r2SCAN meta-GGA predicts that magnesium at the coincidence interface of copper (111) with silicon-terminated 3C-SiC(111) (most stable site, one solute atom per 0.72 nm², matched at 13:9 surface cells, rotated by 13.9°, SiC strained by -1.4% and -1.4%) (remark: an idealized interface, with no sites tried inside the SiC) has a shortest Mg-Cu distance from the solute of 2.52 Å, a shortest Mg-Si distance from the solute of 2.71 Å, a shortest Mg-C distance from the solute of 2.72 Å, a Bader charge of the Mg solute of 1.60 e and a Voronoi volume of the Mg solute of 13.0 Å³.